{"compound": "In9Al2GaN12", "space_group": "P31m, no. 157", "method": "DFT (LDA)", "energy relative to the composition-weighted average of In3AlN4 and In3GaN4 in their P3m1 forms [meV atom⁻¹]": -0.920}